{"formula": "AgCu3Ni2Sn2", "sg": "R-3m", "xc": "BEEF-vdW", "remark": "doubtful: it includes the strain energy of another functional's geometry", "E_form [eV atom⁻¹]": 0.00}
{"formula": "Bi3Se4", "sg": "R-3m", "case": "Ga_Bi (site 2 of 2), 1 out of 12", "xc": "r²SCAN+rVV10", "remark": "doubtful: it includes the strain energy of another functional's geometry", "substitution energy E_sub [eV]": -0.52}
{"formula": "Cs2CdNiF6", "sg": "Fm-3m", "case": "Al substituting for Cd, 1 in 4", "xc": "PBEsol+U", "remark": "not the ground state", "theoretical widest band gap in the vicinity of the Fermi level [eV]": 2.855, "theoretical energy gap between occupied and unoccupied states [eV]": 0.000}
{"formula": "LaRu2SiAs", "sg": "I4mm", "xc": "r2SCAN", "lattice parameter a [Å]": 4.221, "cell length c [Å]": 10.22, "calculated density [g/cm^3]": 8.102, "average nearest-neighbor distance [Å]": 2.563, "shortest nearest-neighbor distance [Å]": 2.367}
{"formula": "Ti6CSb2", "sg": "P-62m", "case": "Si_C, 1 out of 6", "xc": "PBEsol", "DOS near EF (about ±0.4 eV) [states/eV per atom]": 0.893}
{"formula": "Ba2AuSe(001) surface", "sg": "Pmmn", "case": "film thickness 9.4 Å", "xc": "LDA", "remark": "doubtful: it includes the strain energy of another functional's geometry", "surface formation energy [J m⁻²]": 0.83}
{"formula": "RhNi2Al3", "sg": "P4/mmm", "xc": "MACE-MPA-0 (machine-learned potential)", "E_form [eV atom⁻¹]": -0.80}
{"formula": "GaI2", "sg": "C2", "case": "Br_I (site 2 of 2), 1 out of 16", "xc": "r²SCAN+rVV10", "theoretical widest band gap in the vicinity of the Fermi level [eV]": 2.693, "theoretical energy gap between occupied and unoccupied states [eV]": 2.693}
{"formula": "CoCu3(010) surface", "sg": "C2/m", "case": "film thickness 6.1 Å", "xc": "PBEsol", "work function Φ [eV]": 4.61}
{"formula": "BaYZn2Ge2", "sg": "P6_3/mmc", "case": "Al_Zn, 1 out of 12", "xc": "r2SCAN", "DOS near EF (about ±0.4 eV) [states/eV per atom]": 0.467}
{"formula": "Be4B(100) surface", "sg": "P4/nmm", "case": "film thickness 8.3 Å", "xc": "r²SCAN+D3(BJ)", "DOS near EF (about ±0.2 eV) [states/eV per atom]": 0.167}
{"formula": "Pd7ZnAs2Te2", "sg": "I4/mmm", "case": "neutral v_Pd (6-fold site), 24-atom supercell, referenced to the pure elements", "xc": "r2SCAN", "remark": "doubtful", "formation enthalpy [eV]": 1.86}